Calculated properties

triclinic AlPt7Ni4 [P-1, #2]
functional: r2SCAN
magnetic moment: 0.41 μB per atom

hexagonal Al3Zn3Mg [P6_3/m, #176]
functional: r2SCAN
EFG V_zz (Mg): -0.36 ×10²¹ V/m²
(V_xx − V_yy)/V_zz at the Mg site: 0.00
magnitude of e²qQ/h at the Mg site: 1.74 MHz
highest zero-field quadrupole resonance frequency of the Mg nuclei: 0.521 MHz
EFG V_zz (Zn): 2.33 ×10²¹ V/m²
(V_xx − V_yy)/V_zz at the Zn site: 0.38

monoclinic Al3V4Y2N3 [C2/c, #15]
functional: r2SCAN
shortest V–N bond length: 2.01 angstrom
shortest Y–N bond length: 2.38 angstrom
Al–Al nearest-neighbor distance: 2.69 angstrom

orthorhombic VCrO4 [Imma, #74]
functional: r²SCAN+U
average spin moment m_s per Cr site including the moments it induces: 3 μ_B